Calculated properties

Crystal, Symmetry, Functional, Result
Y2NiPt3Ga4, "P-4m2, tetragonal", DFT-r2SCAN, electric field gradient V_zz at Y 4.76 ×10²¹ V/m²; asymmetry parameter η of the Y EFG tensor 0.02; electric field gradient V_zz at Ni -1.92 ×10²¹ V/m²; asymmetry parameter η of the Ni EFG tensor 0.00; abs(C_Q) for Ni 7.51 MHz; highest zero-field quadrupole resonance frequency of the Ni nuclei 3.75 MHz
Ba2Ru2Ga5, "P4/mmm, tetragonal", DFT-r2SCAN, L* 67; CIELAB a* 0.00; b* value -6; C* (CIELAB color) 6